{"formula": "Ru(dmbd)(CO)₃* → Ru(CO)₃* + dmbd* on Ru(0001) with 7.5 CO nm⁻² preadsorbed", "case": "1.59 nm² cell, dmbd: 2,3-dimethylbutadiene", "xc": "rev-vdW-DF2", "remark": "DFT didn't follow the whole path; an earlier saddle may be higher", "r(Ru···C) of the scissile bond in the transition structure [Å]": 2.84, "imaginary frequency of the transition state (magnitude, rigid slab) [1/cm]": 162, "net charge on the adsorbate at the saddle point (Bader partitioning) [e]": -1.09, "ZPE correction to Ea,fwd [eV]": -0.10}
{"formula": "reaction Ru(tmm)(CO)3* → Ru(tmm)(CO)2* + CO* on Al-terminated RuAl(100) precovered with 1.9 tmm per nm²", "case": "1.61 nm² cell, tmm: trimethylenemethane", "xc": "rev-vdW-DF2", "r(Ru···C) of the scissile bond in the transition structure [Å]": 2.73, "imaginary frequency of the transition state (magnitude, rigid slab) [1/cm]": 92, "net charge on the adsorbate at the saddle point (Bader partitioning) [e]": -2.75, "ZPE correction to Ea,fwd [eV]": -0.03}